DFT results

Q: What does HSE06 give for Br₆SeTl₂ in I4/m?
A: The lattice constant a is 7.403 Å, the lattice constant c is 10.85 Å, the density is 5.403 g/cm³, the mean distance to the nearest neighbour is 2.777 Å and the shortest distance between two atoms is 2.565 Å.

Q: What does PBE0 give for Al₄S₂SeTe in Cm?
A: The calculated band gap is 2.5 eV.

Q: What does r2SCAN give for a neutral Rb vacancy in RbBrCl2 in P63/mmc (32-atom cell)?
A: The mean outward shift of the defect site's first shell of neighbours is 0.038 Å and the largest shift of a host atom is 0.056 Å.

Q: What does HSE12s give for Bi substituting for Ge (Bi_Ge) in scandium rhodium germanide (Sc₄Rh₇Ge₆) in Im3̄m (8.33% Bi substitution)?
A: The density of states within about 0.4 eV of the Fermi level is 0.320 states/eV per atom.

Q: What does r2SCAN give for GeS₅Sc₆ in C2/m?
A: The energy of formation is -2.0 eV per atom.

Q: What does r2SCAN give for Ni substituting for Cr (Ni_Cr) (next to 2 Cr and 6 V) in V-Cr-Mn compound V₃Cr₃Mn₂ in Pmmm (1 out of 12)?
A: The substitution energy is 0.1 eV.

Q: What does HSE06 give for Cs4NiO4 in C2/m?
A: The mean distance from Cs to its 4 nearest neighbours is 2.969 Å.

Task: estimate the HSEsol+SOC result for a sheet of SnAs in R3m (3 layers) (remark: doubtful).
Answer: ionization potential 4.9 eV

Q: What does rVV10 give for BrI₂NbO in C2?
A: The energy of formation is -1.5 eV per atom.

Q: What does r2SCAN give for Zn substituting for Ga (5-fold site) in Fr2Ga3 in Fmmm (1 in 18)?
A: The substitution energy is 0.4 eV.

Task: estimate the HSE06 result for Ni substituting for Au in SrAuP in P63/mmc (1 in 8).
Answer: calculated gap between filled and empty levels 0.000 eV

Task: estimate the MS-PBEl result for a (110) slab of La-Y-Ag-Cu compound LaYAgCu in F4̄3m (12.7-Å-thick slab) (remark: doubtful: it includes the strain energy of another functional's geometry).
Answer: surface energy 0.9 J/m²

Task: estimate the AM05 result for Pb substituting for Sr (Pb_Sr) (site 2 of 2) in strontium copper oxide (Sr₅Cu₂O₈) in I4/mmm (1 out of 15).
Answer: calculated gap between filled and empty levels 0.142 eV

Q: What does HSE06 give for a (110) slab of Ag₂GeHgSe₂Te₂ in Fmm2 (9.2-Å-thick slab)?
A: The calculated band gap is 1.6 eV.

Q: What does HSEsol give for a neutral Sn vacancy defect (v_Sn) (site 6 of 6) in Ge₅SiSn₆ in P3m1 (36-atom simulation cell)?
A: The density of states within about 0.4 eV of the Fermi level is 0.172 states/eV per atom.

Task: estimate the PBEsol result for Na2LiRhH6 in Fm-3m.
Answer: mean electron mass 0.68 electron masses